Formula & Space group & System & Theory & Remark & Result \\
\hline
SiSn & Cm & - & r2SCAN & - & softest optical mode frequency at q = 0 (negative if unstable) 51.52 1/cm \\
MgCd5S6 & Cm & - & r2SCAN & - & softest optical mode frequency at q = 0 (negative if unstable) 43.77 1/cm; average high-frequency dielectric constant 5.116; direction-averaged n(0) 2.262 \\
Mg2SiGeSe6 & R3 & - & PET-OMAD-S (machine-learned potential) & - & softest optical mode frequency at q = 0 (negative if unstable) 91.69 1/cm \\
Sr3PbS4 & P4/mmm & - & r2SCAN & - & softest optical mode frequency at q = 0 (negative if unstable) 14.74 1/cm; average high-frequency dielectric constant 6.011; direction-averaged n(0) 2.452 \\
HfZrMoCo & P4mm & - & MACE-MPA-0 (machine-learned potential) & - & softest optical mode frequency at q = 0 (negative if unstable) 81.55 1/cm \\
InAl2GaAs2Sb2 & Pm & - & r2SCAN & - & softest optical mode frequency at q = 0 (negative if unstable) 44.50 1/cm \\
Mg4RhAu & P4/mmm & - & SevenNet-l3i5 (machine-learned potential) & doubtful: it relaxed to a cell whose proportions differ from the given one's by over 8% & softest optical mode frequency at q = 0 (negative if unstable) 57.51 1/cm \\
Ti2WIn & P4/mmm & +3% uniaxial strain along [110] & PET-OMat-S (machine-learned potential) & - & softest optical mode frequency at q = 0 (negative if unstable) 108.3 1/cm \\
CaZr2Ru2 & I4/mmm & - & r2SCAN & - & softest optical mode frequency at q = 0 (negative if unstable) 78.48 1/cm \\
AlSc2Hf & P4/mmm & - & PET-MAD-S 1.6 (machine-learned potential) & - & softest optical mode frequency at q = 0 (negative if unstable) 135.6 1/cm \\
TiHfNi & Fmmm & - & PBEsol & - & softest optical mode frequency at q = 0 (negative if unstable) 91.43 1/cm; electron-phonon coupling strength λ 0.605; electron mean free path at room temperature 1.887 nm \\
Zr2As & P4/nmm & - & HSE06 & - & softest optical mode frequency at q = 0 (negative if unstable) 80.55 1/cm \\
La4Se3O4 & Amm2 & - & r2SCAN & - & softest optical mode frequency at q = 0 (negative if unstable) 39.02 1/cm; direction-averaged n(0) 2.760 \\
SnGeSiO6 & P312 & -4.5% biaxial strain in the (0001) plane & r2SCAN & - & softest optical mode frequency at q = 0 (negative if unstable) 233.4 1/cm; average high-frequency dielectric constant 3.665; direction-averaged n(0) 1.914; extraordinary minus ordinary refractive index 0.023 \\
Mg2AgInSe4 & I-42m & -0.75% biaxial strain in the (100) plane & PBEsol & - & softest optical mode frequency at q = 0 (negative if unstable) 41.52 1/cm \\
TiCu4Al & Cmmm & - & EAM (force field) & - & softest optical mode frequency at q = 0 (negative if unstable) -54.30 1/cm \\